DFT results

We ran HSE06 on H interstitial near the nitrided SiO2–4H-SiC(11-20) interface (site in a-SiO2 at 2.3 Å from interface no. 1, bound to 1 N in the +1 state and to 1 Si in the -1 state) (remark: one site in one model; its depth differs with its charge) and found that its total spin moment in charge state -1 is 0.00 Bohr magnetons, its minimum bond length at the H atom (H–Si bond), charge state -1 is 1.536 Å and its IAO-based partial atomic charge on H at total charge -1 is -0.31 e.